Calculated properties

| formula | space group | theory | remark | result |
|---|---|---|---|---|
| Nb3Te | Pm-3n | DFT-PBEsol | - | Poisson's ratio (Voigt–Reuss–Hill average) 0.276; aggregate compressional wave velocity V_P 5.726 km s⁻¹; shear sound speed (polycrystalline) 3.184 km s⁻¹; θ_D from elastic constants 404.9 K |
| TaV₃Cr₂Co₂ | No. 107 | DFT-PBEsol | - | Poisson's ratio (Voigt–Reuss–Hill average) 0.359; aggregate compressional wave velocity V_P 5.871 km s⁻¹; shear sound speed (polycrystalline) 2.751 km s⁻¹; θ_D from elastic constants 399.0 K |
| Pd₃In | No. 221 | DFT-r2SCAN | - | Poisson's ratio (Voigt–Reuss–Hill average) 0.385; aggregate compressional wave velocity V_P 4.384 km s⁻¹; shear sound speed (polycrystalline) 1.897 km s⁻¹; θ_D from elastic constants 252.9 K |
| CaAsP | No. 6 | DFT-PBEsol | - | Poisson's ratio (Voigt–Reuss–Hill average) 0.283; aggregate compressional wave velocity V_P 4.725 km s⁻¹; shear sound speed (polycrystalline) 2.599 km s⁻¹; θ_D from elastic constants 313.9 K |
| MnGa3 | Fmmm | DFT-r2SCAN | doubtful: two programs disagree under PBEsol | Poisson's ratio (Voigt–Reuss–Hill average) 0.325; aggregate compressional wave velocity V_P 3.797 km s⁻¹ |
| MgPt3 | Pm-3m | DFT-HSE06 | - | Poisson's ratio (Voigt–Reuss–Hill average) 0.304; aggregate compressional wave velocity V_P 4.408 km s⁻¹; shear sound speed (polycrystalline) 2.339 km s⁻¹; θ_D from elastic constants 315.2 K |
| V6CoRh | Pm-3 | DFT-PBEsol | - | Poisson's ratio (Voigt–Reuss–Hill average) 0.287; aggregate compressional wave velocity V_P 7.097 km s⁻¹; shear sound speed (polycrystalline) 3.877 km s⁻¹; θ_D from elastic constants 552.6 K |
| Sc2Ir6B | Fm-3m | DFT-r2SCAN | - | Poisson's ratio (Voigt–Reuss–Hill average) 0.271; aggregate compressional wave velocity V_P 5.343 km s⁻¹; shear sound speed (polycrystalline) 2.995 km s⁻¹; θ_D from elastic constants 409.1 K |
| B₄As₃P | No. 215 | DFT-PBEsol | - | Poisson's ratio (Voigt–Reuss–Hill average) 0.150; H_V (empirical estimate) 20.53 GPa; aggregate compressional wave velocity V_P 8.337 km s⁻¹; shear sound speed (polycrystalline) 5.350 km s⁻¹; θ_D from elastic constants 742.8 K |
| Y₄RhAl | No. 216 | DFT-HSE06 | - | Poisson's ratio (Voigt–Reuss–Hill average) 0.290 |
| La₃CBi | No. 221 | SOGGA | - | Poisson's ratio (Voigt–Reuss–Hill average) 0.245; aggregate compressional wave velocity V_P 3.944 km s⁻¹; shear sound speed (polycrystalline) 2.292 km s⁻¹; θ_D from elastic constants 252.3 K |
| Mn₃FeB₃C | No. 6 | DFT-PBEsol | - | Poisson's ratio (Voigt–Reuss–Hill average) 0.284; aggregate compressional wave velocity V_P 8.597 km s⁻¹; shear sound speed (polycrystalline) 4.725 km s⁻¹; θ_D from elastic constants 789.5 K |
| MnNi₃Te₄ | No. 215 | MACE-MPA-0 (machine-learned potential) | not the ground state | Poisson's ratio (Voigt–Reuss–Hill average) 0.243; aggregate compressional wave velocity V_P 2.940 km s⁻¹; shear sound speed (polycrystalline) 1.713 km s⁻¹; θ_D from elastic constants 198.8 K |
| ordered Ba₀.₅Sr₀.₂₅Ca₀.₂₅ | No. 216 | DFT-PBEsol | - | Poisson's ratio (Voigt–Reuss–Hill average) 0.250 |
| Cs₂RbCrF₆ | No. 225 | PET-OMat-S (machine-learned potential) | - | Poisson's ratio (Voigt–Reuss–Hill average) 0.306; aggregate compressional wave velocity V_P 3.452 km s⁻¹; shear sound speed (polycrystalline) 1.826 km s⁻¹; θ_D from elastic constants 222.2 K |
| GaF3 | R-3m | DFT-r2SCAN | doubtful: two programs disagree under PBEsol | Poisson's ratio (Voigt–Reuss–Hill average) 0.292; aggregate compressional wave velocity V_P 7.360 km s⁻¹; shear sound speed (polycrystalline) 3.989 km s⁻¹ |